PtO in Fm-3m
functional: DFT (LDA)
remark: doubtful: it includes the strain energy of another functional's geometry
relative energy vs. the P42/m polymorph: 791.1 meV per atom